Computed values

1. GaN, (Hᵢ + Fᵢ) complex, charge +1, spin 1/2, about C1 symmetry, nucleus: Ga with 4 N at 1.89 to 1.94 Å, 1.89 Å from the atom with the most spin: r²SCAN on HSE06 geometries (remark: a lower, rearranged state exists) quadrupole coupling eQVzz/h of ⁶⁹Ga 27.5 MHz, net spin on the atom (in its Voronoi cell) -0.008 electrons